{"compound": "Pb10S8TeSe", "space_group": "P-1", "method": "DFT-PBE", "mixing enthalpy with respect to C2/m Pb5S4Se and C2/m Pb5S4Te [meV atom⁻¹]": 1.914}
{"compound": "Ca6As2ICl2Br3", "space_group": "#25", "method": "DFT-PBEsol", "mass density [g/cm^3]": 3.424, "mean nearest-neighbor separation [angstrom]": 2.871, "lattice parameter a [angstrom]": 5.750, "b lattice parameter [angstrom]": 5.919, "length of lattice vector c [angstrom]": 11.80, "avg. distance from Cl to its 4 NNs [angstrom]": 2.892}